Computed values

| Crystal | Space group | Case | Method | Remark | Result |
|---|---|---|---|---|---|
| amorphous In-Ga-Zn-O (In:Ga:Zn = 5:1:3) | - | O atom (neighbours Zn at 1.99 Å (which has 4 O), Zn at 1.99 Å (4 O), Ga at 2.05 Å (5 O), In at 2.10 Å (5 O)), pristine structure from quench run 3, 1 eV line broadening, absolute energy scale set by the measured peak of ZnO | LAK with a full core hole on r2SCAN geometries | such values missed their lab check; a learned potential made the glass | O K-edge onset energy (σ = 0.25 Mb) 531.85 eV; O K-edge absorption centroid position in the 528–548 eV window 538.75 eV; O K-edge XANES peak energy (peak 1 of 3) 534.1 eV; E_peak (O K-edge XAS, 2nd of 3 peaks) 538.1 eV; photon energy at the 3rd of 3 O K-edge absorption maxima 543.8 eV |
| Mo(PF)_ads on molybdenum (110) | - | - | rev-vdW-DF2 | some starts fell apart, so it may be short-lived | shortest molybdenum-molybdenum bond from adsorbate to surface 2.41 Å; smallest bond length between P of the adsorbate and Mo of the surface 2.39 Å; Mo–P bond distance in the adsorbate 2.53 Å; F–P bond distance in the adsorbate 1.65 Å |
| amorphous In-Ga-Zn oxide (In:Ga:Zn = 5:1:6) | - | O atom (neighbours Ga at 1.86 Å (which has 4 O), Zn at 2.03 Å (3 O), In at 2.15 Å (6 O), Zn at 2.45 Å (5 O); 3.5 Å from the defect) at an O vacancy holding one H (charge -1; as H on metal; the missing O was bonded to 2 In and 2 Zn; nearest metals Zn at 1.8 Å, In at 2.0 Å, Zn at 2.3 Å, In at 2.7 Å and In at 3.7 Å) | r²SCAN | such values missed their lab check; a learned potential made the glass; it may ionize in a larger cell; metals trap two of the electrons, and in HSE06 such forms are almost never as stable as charge +1 | ¹⁷O QCC (C_Q) 4.15 MHz; quadrupole asymmetry parameter η 0.73 |
| low-density a-InGaZnO4 model with ρ = 4.75 g·cm⁻³ | - | O atom (bonded to 2 In and 1 Ga; 2.79 Å from the defect) at an O vacancy holding two H (charge 0; as two H on metals; the missing O was bonded to 2 In and 1 Zn; nearest metals In at 2.1 Å, In at 2.5 Å, Zn at 2.5 Å, Zn at 2.6 Å and Zn at 3.7 Å) | HSE06 on r2SCAN geometries | such values missed their lab check; a learned potential made the glass | ¹⁷O QCC (C_Q) 6.14 MHz |
| Si(001)-(2×1):H surface | - | band of the symmetric B-H stretch of BH2 bonded to two Si (one mode per cell) at the reacting site after the step BH3(g) + H* → BH2* + H2(g) (at a surface Si atom), 2.4 nm² supercell | PBEsol | not checked against measurements; the product may have lower forms | infrared band strength per cell for out-of-plane polarisation 8.8 km/mol |
| monoclinic (P21/c) Hf0.5Zr0.5O2 with Ni on 6.25% of the cation sites and compensating vacancies on 3.12% of the O sites | - | stress-free, one quasi-random Hf15Zr15Ni2O62 cell | HSE06 | not checked against measurements | computed E_gap (counting any defect levels) 4.48 eV |
| amorphous In-Ga-Zn-O (In:Ga:Zn = 2:1:2) | - | In atom (bonded to 5 O; 2.82 Å from the defect) at an O vacancy (charge +2; the missing O was bonded to 2 In and 1 Zn; nearest metals In at 2.3 Å, In at 2.4 Å, Zn at 2.8 Å, In at 2.8 Å and In at 3.1 Å) | LAK on r2SCAN geometries | such values missed their lab check, which had only other elements; a learned potential made the glass | quadrupole coupling constant C_Q of ¹¹⁵In 126 MHz |
| the (10-13) twin boundary in WC-type TaN | - | - | PBEsol | not checked against measurements | work of separation of the interface 4.79 J/m2 |
| reaction IrF6(g) + 2 NH3(g) → Ir(s) + N2(g) + 6 HF(g) | - | - | ωB97M(2) with measured sublimation enthalpies | the same calculation in ωB97M-V missed its lab check | ΔH_298K for the reaction -6.04 eV |
| amorphous In-Ga-Zn-O (In:Ga:Zn = 1:4:1) | - | Ga atom (bonded to 4 O; 3.31 Å from the defect) at interstitial H (charge -1; as H on metal; nearest metals Ga at 1.5 Å, Zn at 1.7 Å, Ga at 2.9 Å, Ga at 3.3 Å and Ga at 3.4 Å) | LAK on r2SCAN geometries | such values missed their lab check; a learned potential made the glass; usually not the lowest form at this charge | gallium-71 quadrupolar coupling C_Q -23.6 MHz |
| polar orthorhombic (Pca21) ZrO2 with La on 6.25% of the cation sites, Al on 6.25% of the cation sites and compensating vacancies on 3.12% of the O sites | - | stress-free, one quasi-random Zr28La2Al2O62 cell | r2SCAN+rVV10 | not checked against measurements; the polar phase is strongly distorted | Hill bulk modulus, B_H 185 GPa; shear modulus G (VRH) 77 GPa |
| gaseous MoCl4(PMe3)⁻ | - | quartet, anion of: tetrachloro(trimethylphosphine)molybdenum | ωB97X-D3(BJ) | - | Hirshfeld ρ_spin(PMe3) 0.12 |
| a-SiO2 (4.1 OH/nm²) | - | band of the O-H stretch of weakly hydrogen-bonded OH bonded to Si (one mode per cell) at the reacting site after the step O-H* + SiMe3Cl → O-SiMe3* + HCl, 1.5 nm² supercell | r2SCAN+rVV10 | not checked against measurements; one small patch, and a learned potential made the glass; the product may have lower forms | infrared band strength per cell for out-of-plane polarisation 6.4 km/mol |
| the transition state of the gas-phase silylation TiCl4 + SiH4 → Ti(SiH3)Cl3 + HCl | - | singlet path | ωB97X-D3(BJ) | - | imaginary-mode wavenumber (magnitude) 467 cm⁻¹; Ti–H bond length (additional bond between the reactants) 2.05 Å; Mayer bond order (MBO) of the additional Ti–H bond linking the reactants 0.15; sum of Hirshfeld charges on the atoms of the first reactant -0.08 e |
| zinc-blende AlP | F-43m | S on P's site, charge +1, no free-carrier scattering, 1e20 defects/cm³ | r2SCAN + T-matrix and Boltzmann transport | this method missed its lab check on dopants that give free carriers; the defect's scattering is probably a little low | mean inverse phonon lifetime at 1 THz from defect-induced force-constant changes alone 0.0028 ns⁻¹; mean inverse phonon lifetime at 1.5 THz from defect-induced force-constant changes alone 0.016 ns⁻¹; mean inverse phonon lifetime at 2 THz from defect-induced force-constant changes alone 0.062 ns⁻¹; mean inverse phonon lifetime at 3 THz from defect-induced force-constant changes alone 0.72 ns⁻¹; mean inverse phonon lifetime at 4 THz from defect-induced force-constant changes alone 4.0 ns⁻¹; mean inverse phonon lifetime at 6 THz from defect-induced force-constant changes alone 3.7 ns⁻¹ |
| O_i in a-In-Zn-O (In:Zn = 2:1) | - | E_F = E_CBM, μ = ½E(O2) | HISS | a learned potential made the glass; not checked against measurements, and a related check on crystals missed | standard deviation of the formation energy over sites, charge state 0 0.26 eV; standard deviation of the formation energy over sites, charge state -2 0.25 eV |